compound  space group  theory  elastic modulus c44 [GPa]  elastic modulus c55 [GPa]  elastic modulus c66 [GPa]
Rb2AuBi  Cmcm  r2SCAN+rVV10  12.6  4.8  1.8